Calculated properties

RPBE predicts that the (111) surface of Fe12SiB5 (space group No. 71) has a RPBE ΔE_ads(*O) of -1.223 eV.
RPBE gives the (310) surface of zinc zirconium nitride ZnZr8N4 (space group No. 87) a RPBE ΔE_ads(*O) of -2.777 eV.
RPBE predicts that the (31-1) surface of hafnium molybdenum carbide Hf2Mo2C3 (space group No. 12) has a RPBE ΔE_ads(*O) of -1.55 eV.
RPBE gives the (110) surface of epsilon-dititanium nitride (space group No. 136) a RPBE ΔE_ads(*O) of -2.984 eV.
RPBE predicts that HfZrC (space group Imma) (slab: large) has a RPBE ΔE_ads(*O) of -3.113 eV.
RPBE predicts that the (001) surface of plutonium cobalt silicide PuCo2Si2 (space group No. 139) has a RPBE ΔE_ads(*O) of -1.69 eV, a RPBE ΔE_ads(*N) of -1.37 eV and a difference in energy of adsorption (N minus O) at the GGA-RPBE level of 0.32 eV.
RPBE predicts that the (112) surface of NbW2B4 (space group Immm) (slab: large) has a RPBE ΔE_ads(*O) of -0.88 eV.
RPBE predicts that the (20-21) surface of Ca2Al3Si (space group P6/mmm) (slab: large) has a RPBE ΔE_ads(*O) of -2.12 eV.
RPBE gives the (110) surface of MnFe8 intermetallic (space group No. 139) a RPBE ΔE_ads(*O) of -1.051 eV.
RPBE gives the (210) surface of niobium vanadium phosphide NbVP (space group No. 62) a RPBE ΔE_ads(*O) of -1.933 eV.